Computed values

[SevenNet-l3i5 (machine-learned potential)] Ti3Ta2NbRu6 (P4mm, no. 99), W at the Ta position (W_Ta) (site 2 of 2), sublattice concentration 1/4: substitution energy = 0.82 eV
[SCAN] hexagonal dichromium nitride, Ti at the Cr position (Ti_Cr), sublattice concentration 1/18 (remark: doubtful: it includes the strain energy of another functional's geometry): substitution energy = -1.89 eV